Simulation summary

crystal & space group & case & functional & change in volume [%] \\
\hline
tetragonal SrCuHfO$_4$ & No. 107 & at p = 7.5 GPa & PBEsol & -4.417 \\